## barium chromate(VI) in I41/a, no. 88, ε_[100] = -1.5%, uniaxial
TM results
conduction-band effective mass: 2.98 m0

## Ag1 Al8 Co1 Ni6 in Cmmm, no. 65
PET-OMat-S (machine-learned potential) results
bulk elastic modulus: 150 GPa